compound	symmetry	system	functional	remark	result
hexagonal Nb<sub>4</sub>Al<sub>3</sub>C<sub>6</sub>	P6<sub>3</sub>/mmc, no. 194	-	MACE-MPA-0 (machine-learned potential)	-	single-crystal elastic constant C44 143.8 GPa; isotropic Poisson ratio (VRH) 0.286; isotropic aggregate V<sub>P</sub> 8.549 km s⁻¹; polycrystalline transverse sound velocity 4.678 km s⁻¹; elastic Debye temperature θ<sub>D</sub> 689.3 K
TaGe	F-43m	at 4 GPa	PET-OMAD-S (machine-learned potential)	-	cell volume per atom 23 A^3/atom
rhombohedral MoTi<sub>4</sub>V<sub>2</sub>N<sub>7</sub>	R3m, no. 160	fixed ZrTi<sub>4</sub>V<sub>2</sub>N<sub>7</sub> cell	PBEsol	-	average DOS within approximately ±0.4 eV of the Fermi level 0.560 states/eV per atom
rhombohedral LaTi<sub>2</sub>BiO<sub>6</sub>	R32, no. 155	-	PBEsol	-	average DOS within approximately ±0.2 eV of the Fermi level 0.405 states/eV per atom
AgInSn2	P-6m2	-	r2SCAN+rVV10	doubtful: it includes the strain energy of another functional's geometry	E<sub>form</sub> 0.1 eV/atom
tetragonal Sr<sub>2</sub>ZrSnO<sub>6</sub>	P4/m, no. 83	-	PBE	-	harmonic average of the effective mass of holes over crystal directions 1.181 mₑ
trigonal GeWS<sub>3</sub>Se	P3m1, no. 156	-	rev-vdW-DF2	-	E<sub>form</sub> -0.4 eV/atom
rhombohedral YAlN<sub>2</sub>	R-3m, no. 166	-	PBEsol	-	single-crystal elastic constant C33 433.9 GPa; single-crystal elastic constant C44 123.4 GPa; isotropic Poisson ratio (VRH) 0.266; isotropic aggregate V<sub>P</sub> 8.031 km s⁻¹; polycrystalline transverse sound velocity 4.533 km s⁻¹; elastic Debye temperature θ<sub>D</sub> 669.0 K